Calculations on Na5RuO4 (space group C2/m) with DFT (r2SCAN) yield a theoretical energy band gap of 1.79 eV.
Calculations on Mo2SiO5 (space group R32) with DFT (r2SCAN) yield a largest atom-resolved magnetic moment of 0.34 μ_B, a saturation magnetisation μ_0M_s of 0.00 T and a Fermi-level spin polarization magnitude of 0.00 %.
With G0W0 from r²SCAN, we obtain for MgBeAl4Si2N8 (space group No. 1) a theoretical G0W0+SOC direct band gap of 6.77 eV and a theoretical G0W0+SOC direct–fundamental gap difference of 0.11 eV.
With r²SCAN+rVV10, we obtain for SnIr2O7 (space group No. 14) an enthalpy of formation of -1.08 eV atom⁻¹.
With DFT (PBEsol), we obtain for antiperovskite Mn3GaC (space group No. 221) a bulk modulus B of 240 GPa.
With DFT (r2SCAN), we obtain for the (013) surface of DyMo2Fe10 (space group Immm) a surface formation energy of 2.45 J/m^2.
With r²SCAN+rVV10, we obtain for CuCoIn2Se5 (space group No. 147) (remark: the magnetic order is undecided) a total magnetic moment per atom of 0.01 Bohr magnetons per atom.
Calculations on aluminum nitride (space group No. 223) with DFT (r2SCAN) yield a calculated density of 2.70 g/cm³, a ΔE vs. competing phases of 134 meV per atom and an E_coh of 5.69 eV atom⁻¹. Experiment gives AlN (P63mc) a cohesive energy of 266 kcal/mol (atomization energy per formula unit). Experiment gives AlN (phase not stated) a density of 3.26 g/cm³ (298 K, hexagonal).
With DFT (r2SCAN), we obtain for LaVAl2 (space group Pmma) a calculated density of 4.54 g/cm³, a ΔE vs. competing phases of 69 meV per atom, an E_coh of 4.32 eV atom⁻¹ and a density of states at the Fermi level of 0.68 per eV per atom.
Calculations on Lu3Fe2Si3 (space group No. 63) with DFT (r2SCAN) yield a largest atom-resolved magnetic moment of 2.04 μ_B, a saturation magnetisation μ_0M_s of 0.00 T, a Fermi-level spin polarization magnitude of 0.00 % and a magnetic energy difference ΔE = E_other − EFM (lowest-energy other order) of -93 meV per magnetic atom.
Calculations on Mg3Be2(CN2)5 (space group C2/m) with DFT (r2SCAN) yield a theoretical Eg^dir of 1.83 eV.
Calculations on Mn2Au2Te (space group No. 119) with r²SCAN+rVV10 yield a calculated density of 9.41 g/cm³, a ΔE vs. competing phases of 67 meV per atom, an E_coh of 3.75 eV atom⁻¹ and a density of states at the Fermi level of 0.17 per eV per atom.
Calculations on CuInZrTe4 (space group No. 12) with r²SCAN+rVV10 (remark: without spin-orbit coupling) yield a theoretical energy band gap of 0.22 eV.
With r²SCAN+U, we obtain for SrFe2O5 (space group Pbam) an enthalpy of formation of -1.86 eV atom⁻¹.
With hybrid DFT (HSE06), we obtain for BiPa2S6 (space group No. 2) a theoretical Eg^dir of 0.80 eV.
Calculations on Li9MnF10 (space group Cmmm) with hybrid DFT (HSE06) yield an enthalpy of formation of -2.93 eV atom⁻¹.
With DFT (r2SCAN), we obtain for TaRh3Ge3 (space group No. 62) an enthalpy of formation of -0.38 eV atom⁻¹.
With r²SCAN+U, we obtain for Al3TiO6 (space group No. 1) a bulk modulus B of 237 GPa.
With r²SCAN+U, we obtain for MnFe3Sc4O12 (space group No. 157) (remark: the magnetic order is undecided) a largest atom-resolved magnetic moment of 3.85 μ_B, a saturation magnetisation μ_0M_s of 0.00 T and a magnetic energy difference ΔE = E_other − EFM (lowest-energy other order) of -146 meV per magnetic atom.
Calculations on Co3Ni4Cu (space group No. 166) with DFT (r2SCAN) yield a mean atomic volume of 10.7 Å^3/atom.
Calculations on Zr6SnSi2 (space group No. 71) with DFT (r2SCAN) yield a calculated density of 6.44 g/cm³, a ΔE vs. competing phases of 108 meV per atom, an E_coh of 5.84 eV atom⁻¹ and a density of states at the Fermi level of 0.72 per eV per atom.
Calculations on Ag3VO4 (space group I-42m) with DFT (r2SCAN) yield an enthalpy of formation of -1.23 eV atom⁻¹.
With r²SCAN+U+rVV10, we obtain for Cs2CuFeCl6 (space group No. 139) a theoretical energy band gap of 0.54 eV.
With the learned potential PET-MAD, at its own relaxed structure and not DFT's, we obtain for Ir2Si3 (space group No. 62) a volume V after geometry optimisation with a machine-learned force field of 14.70 Å^3/atom, an E_f (MLIP energies, MLIP-relaxed geometries) of -0.523 eV atom⁻¹ and a ΔE_MLIP vs. competing phases (all phases MLIP-relaxed) of 155 meV per atom.